[r²SCAN+SOC] Ti2Rh3, (001)-oriented slab, approximately 8 Å thick: DOS near EF (about ±0.2 eV) = 0.973 states/eV per atom
[HSE06] In5GaP4Sb2 (Cm), neutral In vacancy (site 1 of 5), 36-atom cell, from the pure elements (remark: doubtful: it includes the strain energy of another functional's geometry): defect formation energy = 2.34 eV
[SevenNet-l3i5 (machine-learned potential)] Nb12Ga6B5C (No. 162): volume per atom = 15.3 Å³ per atom
[PET-OMat-S (machine-learned potential)] Ga12Al9Ge2P19 (P3), far pair: energy of the pair relative to the two isolated defects = 0.156 eV
[rev-vdW-DF2] MgS (No. 59), Bi substituting for Mg (site 2 of 2), 1 of 24 replaced (remark: doubtful: the result may have an error that comes from the set-up or the analysis): largest local magnetic moment (spin contribution) = 0.421 μ_B
[HSE06+D3] Pd2Se3 (No. 63): volume per atom = 22.8 Å³ per atom
[HSE06] MnGaSn (No. 139), (001)-oriented surface, 12.2 Å thick film: magnetic moment per atom = 1.20 Bohr magnetons per atom
[optB88-vdW] CaPd2Ag4 (I4/mmm), neutral Pd-on-Ag antisite, 28-atom cell, from the pure elements (remark: doubtful: it includes the strain energy of another functional's geometry): defect formation energy = -0.34 eV